Calculated properties

monoclinic hafnium(IV) oxide, Te dopant on an O site, on the O site with 4 Hf neighbours at a mean 2.20 Å, net spin 1 μB at charge +5 and 0 μB at charge +4, in a metastable form at charge +4 / r2SCAN + one-dimensional multiphonon theory with HSE06 coupling (remark: it has rearranged away from the named sites; one charge is never the lowest (negative U); an unsure charge correction; the host also self-traps holes; the repulsion is overstated; such values missed their lab check badly, and real capture can be far faster) / direct multiphonon hole capture cross-section at 300 K, charge state +4 2.4e-24 cm²
InGaZnO4 (P2/m), Ir on Ga's site, with its cations ordered, net spin 0 μB at charge +2 and 1 μB at charge +1 / HISS + one-dimensional multiphonon theory with HSE06 coupling (remark: other routes probably dominate; depends on where the coupling is taken; such values missed their lab check badly, and real capture can be far faster) / direct MPE electron capture cross section at 300 K (initial charge +2) 7.1e-18 cm²
c-elemental silicon, complex of a substitutional Au dopant and a substitutional C dopant, net spin 0 μB at charge +1 and 1 μB at charge 0 / r2SCAN + one-dimensional multiphonon theory with HSE06 coupling (remark: such values missed their lab check badly, and real capture can be far faster) / direct multiphonon hole capture cross-section at 300 K, charge state 0 1.2e-14 cm²
α-Al2O3 (R-3c), Rh on Al's site, net spin 2 μB at charge +2 and 1 μB at charge +1 / HSE06 + one-dimensional multiphonon theory (remark: depends on where the coupling is taken; such values missed their lab check badly, and real capture can be far faster) / direct multiphonon hole capture cross-section at 300 K, charge state +1 2.5e-20 cm² / direct multiphonon hole capture cross-section at 150 K, charge state +1 3e-21 cm² / direct multiphonon hole capture cross-section at 450 K, charge state +1 7.3e-20 cm² / direct multiphonon hole capture coefficient at 300 K for the defect in charge state +1 2e-13 cm³/s / Ea(σp) near 300 K, q = +1 before capture 0.07 eV
4H-carborundum, Au in an interstitial position, net spin 1 μB at charge +2 and 0 μB at charge +1, in a metastable form at charge +1 / DD-r2SCAN + one-dimensional multiphonon theory with HSE06 coupling (remark: from an extrapolated curve; depends on where the coupling is taken; such values missed their lab check badly, and real capture can be far faster) / direct multiphonon hole capture cross-section at 300 K, charge state +1 4.4e-18 cm²
β-gallium sesquioxide (C2/m, No. 12), Cr dopant on a Ga site, on the Ga site with 6 O neighbours at a mean 2.00 Å, net spin 1 μB at charge +2 and 2 μB at charge +1, in a metastable form at charge +2 / HISS + one-dimensional multiphonon theory with HSE06 coupling (remark: may be a broken-symmetry spin state; the carrier changes its orbital on the way; the host also self-traps holes; the repulsion is overstated; such values missed their lab check badly, and real capture can be far faster) / direct multiphonon hole capture cross-section at 300 K, charge state +1 2.9e-21 cm²
low quartz (silicon(IV) oxide), H in an interstitial position, net spin 1 μB at charge 0 and 0 μB at charge -1 / HSE06 + one-dimensional multiphonon theory (remark: one charge is never the lowest (negative U); one vibration describes it poorly; from an extrapolated curve; other routes probably dominate; such values missed their lab check badly, and real capture can be far faster) / direct multiphonon hole capture cross-section at 300 K, charge state -1 2.1e-20 cm² / direct multiphonon hole capture cross-section at 150 K, charge state -1 2.5e-20 cm² / direct multiphonon hole capture cross-section at 450 K, charge state -1 3.5e-20 cm² / direct multiphonon hole capture coefficient at 300 K for the defect in charge state -1 1.2e-13 cm³/s / Ea(σp) near 300 K, q = -1 before capture 0.01 eV
wurtzite GaN (P63mc), Co on Ga's site, net spin 4 μB at charge 0 and 3 μB at charge -1 / HISS + one-dimensional multiphonon theory with HSE06 coupling (remark: from an extrapolated curve; other routes probably dominate; such values missed their lab check badly, and real capture can be far faster) / direct multiphonon hole capture cross-section at 300 K, charge state -1 1.1e-18 cm²
beta-Si3N4 (P63/m), Re on Si's site, net spin 1 μB at charge +2 and 2 μB at charge +1 / r2SCAN + one-dimensional multiphonon theory with HSE06 coupling (remark: other routes probably dominate; such values missed their lab check badly, and real capture can be far faster) / direct multiphonon hole capture cross-section at 300 K, charge state +1 1.1e-21 cm²
germanium-I, substitutional Au dopant, net spin 0 μB at charge +1 and 1 μB at charge 0 / HSE06 + one-dimensional multiphonon theory (remark: the spin is unsure; from an extrapolated curve; such values missed their lab check badly, and real capture can be far faster) / direct multiphonon hole capture cross-section at 300 K, charge state 0 5.5e-14 cm² / direct multiphonon hole capture cross-section at 150 K, charge state 0 8.2e-14 cm² / direct multiphonon hole capture cross-section at 450 K, charge state 0 4.1e-14 cm² / direct multiphonon hole capture coefficient at 300 K for the defect in charge state 0 1e-06 cm³/s / Ea(σp) near 300 K, q = 0 before capture -0.02 eV
zinc-blende SiGe (F-43m), interstitial vanadium (V, which isn't a vacancy), an ordered alloy, net spin 2 μB at charge +1 and 1 μB at charge 0, in a metastable form at charge +1 / HISS + one-dimensional multiphonon theory with HSE06 coupling (remark: a lower electronic state was found; the spin is unsure; the carrier changes its orbital on the way; from an extrapolated curve; near or past the s-wave limit, so it only shows fast capture; such values missed their lab check badly, and real capture can be far faster) / direct MPE electron capture cross section at 300 K (initial charge +1) 1.4e-13 cm²
monoclinic ZrO2 (P21/c), Os on Zr's site, net spin 0 μB at charge -2 and 1 μB at charge -3, in a metastable form at charge -2 / r2SCAN + one-dimensional multiphonon theory with HSE06 coupling (remark: a lower electronic state was found; one charge is never the lowest (negative U); such values missed their lab check badly, and real capture can be far faster) / direct MPE electron capture cross section at 300 K (initial charge -2) 1.6e-19 cm²
bixbyite diindium trioxide (Ia3̄, No. 206), missing In atom, on the In site with 6 O neighbours at a mean 2.19 Å, net spin 3 μB at charge +2 and 2 μB at charge +1 / DD-r2SCAN + one-dimensional multiphonon theory with HSE06 coupling (remark: the same atoms are lower as another defect; the spin is unsure; from an extrapolated curve; other routes probably dominate; such values missed their lab check badly, and real capture can be far faster) / direct MPE electron capture cross section at 300 K (initial charge +2) 2.3e-18 cm²
sinoite (disilicon dinitride oxide), missing N atom, net spin 0 μB at charge -1 and 1 μB at charge -2 / HSE06 + one-dimensional multiphonon theory (remark: such values missed their lab check badly, and real capture can be far faster) / direct MPE electron capture cross section at 300 K (initial charge -1) 7.3e-19 cm² / direct MPE electron capture cross section at 150 K (initial charge -1) 6.1e-20 cm² / direct MPE electron capture cross section at 450 K (initial charge -1) 2.4e-18 cm² / direct multiphonon electron capture coefficient at 300 K for the defect in charge state -1 1.3e-11 cm³/s / Ea of the electron capture cross section around 300 K, defect initially in charge state -1 0.08 eV